Formula; Space group; Method; Main component V_zz of the EFG tensor at Zn [×10²¹ V/m²]; EFG asymmetry parameter η at the Zn site; Magnitude of the Zn quadrupole coupling constant [MHz]; Highest Zn NQR frequency [MHz]
Ag3Au2Zn; Cmmm; DFT-r2SCAN; 2.03; 0.21; 6.00; 1.78